{"compound": "Sn2Si4CGe5", "space_group": "No. 146", "system": "neutral Si monovacancy (next to 4 Ge), 24-atom supercell, referenced to the pure elements", "method": "MACE-MPA-0 (machine-learned potential)", "formation energy [eV]": 0.99}
{"compound": "In3Zr5", "space_group": "No. 193", "system": "neutral Zr monovacancy (8-fold site), 32-site supercell, μ_Zr at the Zr-rich limit", "method": "PBEsol", "formation energy [eV]": 2.41}
{"compound": "ordered Cd0.25Zn0.75Te", "space_group": "No. 115", "system": "neutral H interstitial, 32-atom supercell, referenced to the pure elements", "method": "SOGGA", "remark": "doubtful: it includes the strain energy of another functional's geometry", "formation energy [eV]": 1.61}
{"compound": "In3La9N2", "space_group": "No. 164", "system": "neutral La self-interstitial, 28-atom supercell, referenced to the pure elements", "method": "HSE06", "remark": "doubtful: it includes the strain energy of another functional's geometry", "formation energy [eV]": 3.11}
{"compound": "Ni4Pd3IrSi8", "space_group": "No. 8", "system": "neutral Ni monovacancy (site 2 of 3), 32-atom supercell, referenced to the pure elements", "method": "PET-OMat-S (machine-learned potential)", "formation energy [eV]": 1.95}
{"compound": "In2TiO5", "space_group": "Cmcm", "system": "neutral Ti vacancy, 32-atom cell, from the pure elements", "method": "r²SCAN+D3(BJ)-ATM", "formation energy [eV]": 13.13}
{"compound": "ordered Hf0.5Ti1.5P", "space_group": "No. 107", "system": "neutral Hf monovacancy, 30-atom supercell, referenced to the pure elements", "method": "SevenNet-l3i5 (machine-learned potential)", "formation energy [eV]": 3.20}
{"compound": "AlGa3In4P8", "space_group": "No. 8", "system": "neutral Ga monovacancy (site 1 of 2), 32-atom supercell, referenced to the pure elements", "method": "PBEsol", "remark": "doubtful", "formation energy [eV]": 4.07}
{"compound": "IrTi2WO8", "space_group": "No. 35", "system": "neutral O monovacancy (site 3 of 4), 24-atom supercell, referenced to the pure elements", "method": "optB88-vdW", "remark": "doubtful: it includes the strain energy of another functional's geometry", "formation energy [eV]": 4.57}
{"compound": "AlCr2ScO6", "space_group": "No. 146", "system": "neutral Li interstitial, 40-atom supercell, referenced to the pure elements", "method": "PBEsol", "formation energy [eV]": 0.06}
{"compound": "In2AlN3", "space_group": "P3m1", "system": "neutral N vacancy (site 4 of 6), 36-atom cell, from the pure elements", "method": "LDA", "remark": "doubtful: it includes the strain energy of another functional's geometry", "formation energy [eV]": 2.93}
{"compound": "VPd14Al", "space_group": "P4/mmm", "system": "neutral V-on-Pd antisite (site 4 of 5), 32-atom cell, from the pure elements", "method": "PET-OMat-S (machine-learned potential)", "formation energy [eV]": -0.71}
{"compound": "Rh7Cr", "space_group": "No. 225", "system": "neutral O interstitial, 32-site supercell, μ_Rh at the Rh-rich limit", "method": "r²SCAN+rVV10", "formation energy [eV]": 1.05}
{"compound": "Ag2PtBa4", "space_group": "No. 2", "system": "neutral Ba monovacancy (next to 3 Ag and 2 Pt), 35-atom supercell, referenced to the pure elements", "method": "r²SCAN", "formation energy [eV]": 2.21}
{"compound": "V4AgTe8", "space_group": "I-4m2", "system": "neutral Ag-on-Te antisite (4-fold site), 26-atom cell, from the pure elements", "method": "r²SCAN", "formation energy [eV]": 1.88}
{"compound": "Sc5AsTe5", "space_group": "No. 12", "system": "neutral Te-on-Sc antisite (site 1 of 3), 33-atom supercell, referenced to the pure elements", "method": "PBEsol", "formation energy [eV]": 3.74}
{"compound": "Ti4Nb3Pd", "space_group": "Pmmm", "system": "neutral Ti-on-Nb antisite (8-fold site), 32-atom cell, from the pure elements", "method": "PET-MAD-S 1.6 (machine-learned potential)", "formation energy [eV]": -0.01}
{"compound": "PdIr2Ti3", "space_group": "No. 123", "system": "neutral Pd-on-Ir antisite, 24-atom supercell, referenced to the pure elements", "method": "SCAN", "remark": "doubtful: it includes the strain energy of another functional's geometry", "formation energy [eV]": 0.97}
{"compound": "GaInAg2Te4", "space_group": "No. 121", "system": "neutral Ga-on-Ag antisite, 32-atom supercell, referenced to the pure elements", "method": "HSE06", "remark": "doubtful: it includes the strain energy of another functional's geometry", "formation energy [eV]": 1.42}
{"compound": "HgTeSe2", "space_group": "No. 12", "system": "neutral Te-on-Hg antisite, 36-atom supercell, referenced to the pure elements", "method": "PET-OMat-S+D3(BJ) (machine-learned potential)", "formation energy [eV]": 0.82}
{"compound": "TlLa2NaTe4", "space_group": "No. 10", "system": "neutral Cu interstitial, 32-atom supercell, referenced to the pure elements", "method": "PBEsol", "formation energy [eV]": 1.07}
{"compound": "Fe4Y3Si4", "space_group": "No. 217", "system": "neutral Y-on-Fe antisite, 33-atom supercell, referenced to the pure elements", "method": "MS-PBEl", "remark": "doubtful: it includes the strain energy of another functional's geometry", "formation energy [eV]": 3.40}
{"compound": "In2Cu9Sc", "space_group": "No. 12", "system": "neutral Cu-on-In antisite, 36-atom supercell, referenced to the pure elements", "method": "r²SCAN", "formation energy [eV]": 0.62}
{"compound": "Sn2ZnFeO6", "space_group": "No. 146", "system": "neutral Fe monovacancy, 40-atom supercell, referenced to the pure elements", "method": "r²SCAN", "remark": "doubtful: the reference from which the result counts may be unsound", "formation energy [eV]": 0.08}